LaTa2N4 in Cmcm; r2SCAN; interband part of Im ε(ω) at a photon energy of 3 eV: 8.6; interband part of Im ε(ω) at a photon energy of 5 eV: 8.3
TiPd6In5 in Cmmm; r2SCAN; interband part of Im ε(ω) at a photon energy of 3 eV: 9.7; interband part of Im ε(ω) at a photon energy of 5 eV: 7.3
ordered Mg2RhGe0.5Si0.5 in P-6m2; r2SCAN; interband part of Im ε(ω) at a photon energy of 0.5 eV: 4.6; interband part of Im ε(ω) at a photon energy of 0.75 eV: 22; interband part of Im ε(ω) at a photon energy of 1 eV: 19; interband part of Im ε(ω) at a photon energy of 1.25 eV: 17; interband part of Im ε(ω) at a photon energy of 1.5 eV: 13; interband part of Im ε(ω) at a photon energy of 2 eV: 15
PSeTe2Y4 in P2/m; r²SCAN+rVV10; interband part of Im ε(ω) at a photon energy of 0.5 eV: 49; interband part of Im ε(ω) at a photon energy of 0.75 eV: 18; interband part of Im ε(ω) at a photon energy of 1 eV: 8.3; interband part of Im ε(ω) at a photon energy of 1.25 eV: 6.5; interband part of Im ε(ω) at a photon energy of 1.5 eV: 11; interband part of Im ε(ω) at a photon energy of 2 eV: 6.1
NpSb in P4/mmm; r²SCAN+rVV10; interband part of Im ε(ω) at a photon energy of 3 eV: 14; interband part of Im ε(ω) at a photon energy of 5 eV: 10
BiLa3O in Pm-3m; r²SCAN+rVV10; interband part of Im ε(ω) at a photon energy of 3 eV: 9.4; interband part of Im ε(ω) at a photon energy of 5 eV: 7.8
Ag4Sb4Sr3 in Immm; r²SCAN+rVV10; interband part of Im ε(ω) at a photon energy of 3 eV: 19; interband part of Im ε(ω) at a photon energy of 5 eV: 5.4
C3TaV5 in C2/m; r2SCAN; interband part of Im ε(ω) at a photon energy of 3 eV: 15; interband part of Im ε(ω) at a photon energy of 5 eV: 9.6
Ag3Cu4 in I4/mmm; r2SCAN; interband part of Im ε(ω) at a photon energy of 0.5 eV: 16; interband part of Im ε(ω) at a photon energy of 0.75 eV: 9.3; interband part of Im ε(ω) at a photon energy of 1 eV: 8.1; interband part of Im ε(ω) at a photon energy of 1.25 eV: 4.9; interband part of Im ε(ω) at a photon energy of 1.5 eV: 2.3; interband part of Im ε(ω) at a photon energy of 2 eV: 4.4
Ag2AlBa2 in C2/c; r2SCAN; interband part of Im ε(ω) at a photon energy of 0.5 eV: 59; interband part of Im ε(ω) at a photon energy of 0.75 eV: 46; interband part of Im ε(ω) at a photon energy of 1 eV: 34; interband part of Im ε(ω) at a photon energy of 1.25 eV: 28; interband part of Im ε(ω) at a photon energy of 1.5 eV: 24; interband part of Im ε(ω) at a photon energy of 2 eV: 15
CSbSnY4 in Cmcm; r2SCAN; interband part of Im ε(ω) at a photon energy of 0.5 eV: 24; interband part of Im ε(ω) at a photon energy of 0.75 eV: 23; interband part of Im ε(ω) at a photon energy of 1 eV: 15; interband part of Im ε(ω) at a photon energy of 1.25 eV: 11; interband part of Im ε(ω) at a photon energy of 1.5 eV: 9.3; interband part of Im ε(ω) at a photon energy of 2 eV: 12
Ca2IrAgC in P4/mmm; r2SCAN; interband part of Im ε(ω) at a photon energy of 3 eV: 8.4; interband part of Im ε(ω) at a photon energy of 5 eV: 3.4
PdPt2Ti in P4/mmm; r2SCAN; interband part of Im ε(ω) at a photon energy of 0.5 eV: 12; interband part of Im ε(ω) at a photon energy of 0.75 eV: 17; interband part of Im ε(ω) at a photon energy of 1 eV: 35; interband part of Im ε(ω) at a photon energy of 1.25 eV: 39; interband part of Im ε(ω) at a photon energy of 1.5 eV: 35; interband part of Im ε(ω) at a photon energy of 2 eV: 44
Au3Sn4 in C2/m; r2SCAN; interband part of Im ε(ω) at a photon energy of 3 eV: 9.9; interband part of Im ε(ω) at a photon energy of 5 eV: 4.5
As4Ni4Ta5 in I4/m; r2SCAN; interband part of Im ε(ω) at a photon energy of 0.5 eV: 56; interband part of Im ε(ω) at a photon energy of 0.75 eV: 48; interband part of Im ε(ω) at a photon energy of 1 eV: 39; interband part of Im ε(ω) at a photon energy of 1.25 eV: 33; interband part of Im ε(ω) at a photon energy of 1.5 eV: 29; interband part of Im ε(ω) at a photon energy of 2 eV: 22
Al2Ir3Mg in Cmmm; r2SCAN; interband part of Im ε(ω) at a photon energy of 0.5 eV: 33; interband part of Im ε(ω) at a photon energy of 0.75 eV: 17; interband part of Im ε(ω) at a photon energy of 1 eV: 8.6; interband part of Im ε(ω) at a photon energy of 1.25 eV: 6.2; interband part of Im ε(ω) at a photon energy of 1.5 eV: 7.9; interband part of Im ε(ω) at a photon energy of 2 eV: 13
AsLa2Pd in Cmcm; r²SCAN+rVV10; interband part of Im ε(ω) at a photon energy of 3 eV: 10; interband part of Im ε(ω) at a photon energy of 5 eV: 7.7
As2GaNi8 in C2/m; r2SCAN; interband part of Im ε(ω) at a photon energy of 0.5 eV: 79; interband part of Im ε(ω) at a photon energy of 0.75 eV: 41; interband part of Im ε(ω) at a photon energy of 1 eV: 40; interband part of Im ε(ω) at a photon energy of 1.25 eV: 35; interband part of Im ε(ω) at a photon energy of 1.5 eV: 28; interband part of Im ε(ω) at a photon energy of 2 eV: 19
CLa3Se2 in C2/c; r²SCAN+rVV10; interband part of Im ε(ω) at a photon energy of 0.5 eV: 10; interband part of Im ε(ω) at a photon energy of 0.75 eV: 2.1; interband part of Im ε(ω) at a photon energy of 1 eV: 1.2; interband part of Im ε(ω) at a photon energy of 1.25 eV: 1.6; interband part of Im ε(ω) at a photon energy of 1.5 eV: 2.4; interband part of Im ε(ω) at a photon energy of 2 eV: 5.4
AlRu2Si in P4/mmm; r2SCAN; interband part of Im ε(ω) at a photon energy of 3 eV: 14; interband part of Im ε(ω) at a photon energy of 5 eV: 7.3
LaMg2N2 in P-3m1; r2SCAN; interband part of Im ε(ω) at a photon energy of 3 eV: 3.6; interband part of Im ε(ω) at a photon energy of 5 eV: 5.9
Ta2NiAl in P4mm; r2SCAN; interband part of Im ε(ω) at a photon energy of 0.5 eV: 66; interband part of Im ε(ω) at a photon energy of 0.75 eV: 58; interband part of Im ε(ω) at a photon energy of 1 eV: 40; interband part of Im ε(ω) at a photon energy of 1.25 eV: 35; interband part of Im ε(ω) at a photon energy of 1.5 eV: 28; interband part of Im ε(ω) at a photon energy of 2 eV: 22
ScZr2Ga in P4/mmm; r2SCAN; interband part of Im ε(ω) at a photon energy of 0.5 eV: 70; interband part of Im ε(ω) at a photon energy of 0.75 eV: 56; interband part of Im ε(ω) at a photon energy of 1 eV: 43; interband part of Im ε(ω) at a photon energy of 1.25 eV: 33; interband part of Im ε(ω) at a photon energy of 1.5 eV: 34; interband part of Im ε(ω) at a photon energy of 2 eV: 24
Al3BaCu2 in P6/mmm; r2SCAN; interband part of Im ε(ω) at a photon energy of 0.5 eV: 23; interband part of Im ε(ω) at a photon energy of 0.75 eV: 24; interband part of Im ε(ω) at a photon energy of 1 eV: 31; interband part of Im ε(ω) at a photon energy of 1.25 eV: 43; interband part of Im ε(ω) at a photon energy of 1.5 eV: 34; interband part of Im ε(ω) at a photon energy of 2 eV: 24